Simulation summary

Task: estimate the DFT-r2SCAN result for PtAu₂Zn (P4/mmm, tetragonal).
Answer: nearest-neighbour Au–Au distance 2.80 angstrom and distance between the nearest platinum and zinc atoms 2.80 angstrom

Task: estimate the DFT-r2SCAN result for V2MnSi (Ama2).
Answer: distance between the nearest vanadium and manganese atoms 2.28 angstrom, nearest-neighbour V–V distance 2.28 angstrom and distance between the nearest manganese and silicon atoms 2.55 angstrom

Q: What does DFT-r2SCAN give for Mg₂Ru₂Sn (P4/mbm, tetragonal)?
A: The nearest-neighbour Ru–Ru distance is 2.43 angstrom, the distance between the nearest ruthenium and tin atoms is 2.58 angstrom and the distance between the nearest magnesium and ruthenium atoms is 2.84 angstrom.

Q: What does DFT-r2SCAN give for zinc sulphate (ZnSO₄) (Cmcm, orthorhombic)?
A: The distance between the nearest sulfur and oxygen atoms is 1.46 angstrom and the distance between the nearest zinc and oxygen atoms is 2.00 angstrom.

Task: estimate the DFT-r2SCAN result for MnNi14As (P4/mmm).
Answer: nearest-neighbour Ni–Ni distance 2.46 angstrom, distance between the nearest manganese and nickel atoms 2.49 angstrom and distance between the nearest nickel and arsenic atoms 2.49 angstrom

Q: What does r2SCAN+U+rVV10 give for RbAgCoCl₆ (C2, monoclinic)?
A: The distance between the nearest cobalt and chlorine atoms is 2.43 angstrom, the distance between the nearest silver and chlorine atoms is 2.49 angstrom and the distance between the nearest rubidium and chlorine atoms is 3.22 angstrom.

Task: estimate the DFT-r2SCAN result for YCu2Au4Al (R-3m).
Answer: distance between the nearest gold and aluminum atoms 2.59 angstrom, distance between the nearest copper and gold atoms 2.63 angstrom and distance between the nearest yttrium and gold atoms 2.99 angstrom

Task: estimate the DFT-r2SCAN result for CeRh₆Si₄ (P6̄m2, hexagonal).
Answer: distance between the nearest rhodium and silicon atoms 2.40 angstrom and distance between the nearest cerium and rhodium atoms 3.06 angstrom

Task: estimate the r2SCAN+rVV10 result for TcSbO₂F₈ (P2₁/c, monoclinic).
Answer: distance between the nearest technetium and oxygen atoms 1.64 angstrom, distance between the nearest technetium and fluorine atoms 1.81 angstrom and distance between the nearest antimony and fluorine atoms 1.87 angstrom

Q: What does r2SCAN+rVV10 give for KTbMgBr₆ (P3̄1c, trigonal)?
A: The distance between the nearest magnesium and bromine atoms is 2.68 angstrom, the distance between the nearest terbium and bromine atoms is 2.80 angstrom and the distance between the nearest potassium and bromine atoms is 3.22 angstrom.

Task: estimate the DFT-r2SCAN result for Hf3Pt2Si3 (Cmcm).
Answer: nearest-neighbour Si–Si distance 2.33 angstrom, distance between the nearest platinum and silicon atoms 2.42 angstrom and distance between the nearest hafnium and silicon atoms 2.71 angstrom

Q: What does r2SCAN+rVV10 give for Sr₆Se₅ (C2/m, monoclinic)?
A: The distance between the nearest strontium and selenium atoms is 3.11 angstrom.

Task: estimate the DFT-r2SCAN result for ordered Mg₀.₅Zn₀.₅In₇ (P4/mmm, tetragonal).
Answer: distance between the nearest zinc and indium atoms 3.20 angstrom, nearest-neighbour In–In distance 3.22 angstrom and distance between the nearest magnesium and indium atoms 3.24 angstrom

Q: What does DFT-r2SCAN give for CaPd₅Si (P4/mmm, tetragonal)?
A: The distance between the nearest palladium and silicon atoms is 2.44 angstrom and the distance between the nearest calcium and palladium atoms is 2.83 angstrom.

Task: estimate the r2SCAN+rVV10 result for GeB₂O₅ (P1, triclinic).
Answer: distance between the nearest boron and oxygen atoms 1.37 angstrom and distance between the nearest germanium and oxygen atoms 1.74 angstrom

Q: What does DFT-r2SCAN give for Yb₃P₆O₆N₈ (P3̄, trigonal)?
A: The distance between the nearest phosphorus and oxygen atoms is 1.53 angstrom, the distance between the nearest phosphorus and nitrogen atoms is 1.59 angstrom and the distance between the nearest ytterbium and oxygen atoms is 2.55 angstrom.

Q: What does DFT-r2SCAN give for Sc₄SiN₃ (P6₃/mmc, hexagonal)?
A: The distance between the nearest scandium and nitrogen atoms is 2.18 angstrom and the distance between the nearest scandium and silicon atoms is 2.84 angstrom.

Task: estimate the DFT-r2SCAN result for HfVCAs (P-3m1).
Answer: distance between the nearest vanadium and carbon atoms 2.13 angstrom, distance between the nearest hafnium and carbon atoms 2.27 angstrom and distance between the nearest vanadium and arsenic atoms 2.53 angstrom

Q: What does DFT-r2SCAN give for CoAsP (Pmn2₁, orthorhombic)?
A: The distance between the nearest cobalt and phosphorus atoms is 2.22 angstrom and the distance between the nearest cobalt and arsenic atoms is 2.34 angstrom.

Q: What does DFT-r2SCAN give for YAg₂Al (Fm3̄m, cubic)?
A: The distance between the nearest silver and aluminum atoms is 2.94 angstrom and the distance between the nearest yttrium and silver atoms is 2.94 angstrom.

Task: estimate the DFT-r2SCAN result for VRh3Zn2 (Cmmm).
Answer: distance between the nearest vanadium and rhodium atoms 2.51 angstrom and distance between the nearest rhodium and zinc atoms 2.58 angstrom

Q: What does DFT-r2SCAN give for RbNaSnF₆ (Pbcn, orthorhombic)?
A: The distance between the nearest tin and fluorine atoms is 1.97 angstrom, the distance between the nearest sodium and fluorine atoms is 2.19 angstrom and the distance between the nearest rubidium and fluorine atoms is 2.84 angstrom.

Q: What does DFT-r2SCAN give for Sc₆SnSi₂Se₃ (C2/m, monoclinic)?
A: The distance between the nearest scandium and silicon atoms is 2.69 angstrom, the distance between the nearest scandium and selenium atoms is 2.72 angstrom and the distance between the nearest scandium and tin atoms is 2.84 angstrom.

Task: estimate the DFT-r2SCAN result for HfNb₂Ga (Cmcm, orthorhombic).
Answer: nearest-neighbour Nb–Nb distance 2.74 angstrom, distance between the nearest niobium and gallium atoms 2.77 angstrom and distance between the nearest hafnium and gallium atoms 2.80 angstrom